First-principles data

| Compound | Symmetry | Case | Method | Computed bandgap [eV] | observed |
|---|---|---|---|---|---|
| Zr2Pt2GaBi | I-42d, No. 122 | (110)-plane biaxial strain: +2% | hybrid DFT (HSE06) | 1.05 | - |
| rock salt LiCl | Fm-3m, No. 225 | - | HSE06@PBE | 7.88 | band gap = 9.4 eV (NaCl structure) |
| SbOCl | P4/nmm, No. 129 | in the unit cell of GdOCl | sX-LDA | 2.14 | - |
| RbSeO2F | P21/m, No. 11 | (001)-plane biaxial strain: -0.8% | DFT (r2SCAN) | 3.82 | - |